Computed values

Within RPBE, V_Ni in nickel monosilicide in Pnma (remark: the same calculation in r2SCAN missed its lab check on diffusion in compounds) is found to have an effective formation energy at 300 °C and exact stoichiometry of 1.22 eV.
Within DFT (PBEsol), the Mo adatom on Mo/Si-terminated A15 Mo3Si(211) (bulk-terminated, minimum-surface-energy termination) (remark: not checked against measurements; this ideal face wouldn't be stable in equilibrium) is found to have an effective formation energy (stoichiometric bulk reference, 300 °C) of 0.81 eV.
Within DFT (r2SCAN), the Si vacancy on Pd-terminated Fe2P-type Pd2Si(10-11) (ideal cut, lowest-energy termination) (remark: not checked against measurements; a lower form of the defect may exist; the crystal distorts easily, so it may depend on the cell) is found to have an effective formation energy (stoichiometric bulk reference, 300 °C) of 0.53 eV.
an adsorbed silicon atom on the Ni/Si-terminated (100) facet of Ni₃Si in the cubic L1_2 phase (surface reconstructed within the as-cleaved cell, lowest-energy structure found) was studied in DFT (PBEsol) (remark: not checked against measurements; may include the magnetism of the slab's underside; uses lower magnetic states in which it wasn't relaxed), where its effective formation energy (stoichiometric bulk reference, 300 °C) equals 1.54 eV.